gas-phase bond fission of InClI2 yielding InI2 + Cl by ωB97M-V//ωB97X-D3(BJ) (remark: not checked against measurements) -> dissociation energy at 0 K 3.64 eV
w-Al0.67Sc0.33N:(Hf,C) with Hf substituting 2.08% of cations and C substituting 2.08% of anions, stress-free, one quasi-random Al31Sc16HfCN47 cell, single domain by DFT (LDA) (remark: not checked against measurements) -> elastic constant C11 307 GPa, elastic constant C12 164 GPa, elastic constant C13 141 GPa, elastic constant C33 175 GPa, elastic constant C44 107 GPa
Y,Ti-codoped polar orthorhombic (Pca2_1) Hf0.5Zr0.5O2 with Y on 12.5% and Ti on 6.25% of the cation sites and compensating vacancies on 3.12% of the O sites, stress-free, one quasi-random Hf13Zr13Y4Ti2O62 cell by r²SCAN+rVV10 -> effective coordination number of Ti 5.4, mean Ti bond length 1.958 angstrom, effective coordination number of O 3.3, mean O bond length 2.131 angstrom
amorphous InGaZnO4 with a low mass density of 5.24 g cm⁻³, Ga atom (bonded to 5 O; 3.87 Å from the defect) at an O vacancy holding one H (charge -1; as H on metal; the missing O was bonded to 2 In and 2 Zn; nearest metals In at 1.7 Å, Zn at 1.8 Å, In at 2.1 Å, Zn at 2.3 Å and Ga at 3.4 Å) by DFT-r2SCAN (remark: not checked against measurements; a learned potential made the glass; it may ionize in a larger cell; metals trap two of the electrons, and in HSE06 such forms are almost never as stable as charge +1; without the cell's charged background, about 0.2 eV higher per unit of positive charge; with the core hole its sign may differ) -> initial-state Ga 1s core-level shift (CLS) from the mean Ga binding energy in the defect-free film -0.15 eV, initial-state chemical shift of the Ga 1s XPS binding energy from the same atom's defect-free value -0.03 eV
monoclinic ZrO2 in P21/c, H on O's site, threefold O site, charge +1, no free-carrier scattering, 1e20 defects/cm³, averaged over directions by r²SCAN + T-matrix and Boltzmann transport (remark: this method missed its lab check on dopants that give free carriers; the defect's scattering is probably a little low; the host's anharmonic force constants fit less well than usual) -> phonon thermal conductivity at room temperature with mean free paths limited to 20 nm by boundary scattering 4.95 W/(m K), phonon thermal conductivity at room temperature with mean free paths limited to 100 nm by boundary scattering 7.21 W/(m K), phonon thermal conductivity at room temperature with mean free paths limited to 1000 nm by boundary scattering 9.38 W/(m K)
gaseous WF2Cl2, name: dichlorodifluorotungsten by binary-encounter-Bethe (BEB) theory on Hartree-Fock orbitals with an ωB97M-V threshold (remark: not checked against measurements; Hartree-Fock's electronic state may differ from DFT's) -> total ionization cross section at an incident electron energy of 70 eV 11.5 Å², total ionization cross section at an incident electron energy of 100 eV 11.6 Å², total ionization cross section at an incident electron energy of 200 eV 9.66 Å², total ionization cross section at an incident electron energy of 500 eV 5.93 Å², total ionization cross section at an incident electron energy of 1000 eV 3.66 Å²
Cu2O(100) with a bridging OH density of 5.6 nm⁻², as a model of the native oxide on Cu, reaction BuSH → SBu* + H* (by S-H scission; BuSH = butanethiol), 1.43 nm² cell by optB88-vdW//r²SCAN+rVV10 (remark: not checked against measurements) -> energy of the adsorbed products relative to the separated reactants, with surface annealing -1.63 eV
Σ3 (112)[1-10] symmetric tilt grain boundary of CsCl-structured RuAl with C in interstitial sites, 1.15 solute atoms per nm² by PBEsol + Landauer transport (remark: the same calculation in r2SCAN missed its lab check on pure metals' clean boundaries) -> segregation-induced change in GB specific resistance 0.066 fΩ m², Sharvin-corrected specific resistance 0.687 fΩ m², mean electron reflectivity 48.4 %, conductance per area from the Landauer formula 0.7042 ×10¹⁵ S/m²
splitting of the silicon model compound Si(SiH3)2F-SiH3 at the Si-Si bond by the F⁻ anion in water, 3 further explicit waters, etchant at 1 mol/L, associative path by ωB97M-V/C-PCM//B3LYP-D4 (remark: this method missed its lab check) -> effective activation Gibbs energy at 25 °C (maximum rise above the lowest preceding minimum, reactants included) 65.4 kJ/mol, log₁₀(k_TST/s⁻¹) per bond (25 °C, [etchant] = 1 M) 1.3
the gas-phase reaction SiMe2(OMe)2 → SiHMe2(OMe) + HCHO by r²SCAN-D4//PBE0-D3(BJ) (remark: not checked against measurements) -> 298 K reaction enthalpy 210.1 kJ/mol
rock-salt MgO, vacancy on the O sublattice (VO), in its lowest form at each charge by DFT-HSE06 (remark: not checked against measurements) -> formation energy relative to the unstrained crystal at -1.5% hydrostatic volume strain, defect charge 0 32 meV, formation energy relative to the unstrained crystal at +1.5% hydrostatic volume strain, defect charge 0 -36 meV, strain-induced shift in formation energy under -2% in-plane biaxial strain on (001), charge state q = 0 44 meV, strain-induced shift in formation energy under +2% in-plane biaxial strain on (001), charge state q = 0 -80 meV, change in defect formation energy at -1% strain under uniaxial stress along [110], charge state 0 13 meV, change in defect formation energy at +1% strain under uniaxial stress along [110], charge state 0 -16 meV
gas-phase dissociative electron attachment e⁻ + ZrF2(NMe2) → ZrF(NMe2)⁻ + F by ωB97M-V//ωB97X-D3(BJ) (remark: not checked against measurements) -> minimum energy thermochemically required for the reaction at 0 K 6.29 eV